| Compound | Space group | Method | Result | experimental value |
|---|---|---|---|---|
| Nb3GaN | Cmcm | r2SCAN, from the Fermi surface | mean plasma frequency 3.77 eV | - |
| Hg3AsSe4Br | P63mc | the Wannier-Mott model (on r2SCAN's masses and permittivity) | Wannier exciton Bohr radius aX 29.8 Å; Wannier–Mott exciton Rydberg energy Ry* 0.028 eV | - |
| chalcopyrite CuGaSe2 | I-42d | DFT (r2SCAN) | hole effective mass in the heaviest direction 0.74 m_e; splitting between the top two valence bands at the VBM 0.11 eV; minimum energy separation to the next conduction band for states near the CBM 1.49 eV; minimum VB1–VB2 splitting over states near the VBM 0.03 eV; average effective mass of the heavier carrier 0.63 m_e | hole mass 1.2 m_e |
| Pd6SiP | Amm2 | DFT (r2SCAN) | average volume per atom 14.4 Å³/atom | - |